Calculated properties

With r2SCAN, we obtain for orthorhombic MoPt$_{3}$Si$_{4}$ in No. 62 an incompressibility of 204 GPa.
Calculations on monoclinic silver chromium thiophosphate in No. 13 with r2SCAN+rVV10 yield an incompressibility of 32 GPa.